Computed values

r2SCAN+SOC gives Ag$_{2}$Te$_{3}$ (Immm, orthorhombic) a formation enthalpy of 0.04 eV/atom.
vdW-DF3-opt2 predicts that V$_{9}$Nb$_{2}$ (C2/m, monoclinic) has an electronic DOS in a window of about ±0.4 eV centered on the Fermi energy of 1.606 states/eV per atom.
MACE-MPA-0+D3(BJ) (machine-learned potential) predicts that S2As2O9 (P21/c) (remark: without LO-TO splitting) has an ω$_{max}$(Γ) of 1226 cm^-1.
r2SCAN meta-GGA predicts that Np$_{2}$Te$_{5}$ (P4$_{2}$/nmc, tetragonal) (+0.5% uniaxial strain along [110]) has an electronic DOS in a window of about ±0.4 eV centered on the Fermi energy of 0.879 states/eV per atom, a spin polarization near E$_{F}$ of 52.41 %, a maximum local spin moment of 3.655 Bohr magnetons, an energy relative to the unstrained structure of 0.076 meV/atom and a σ (uniaxial, tension positive) of 0.144 GPa.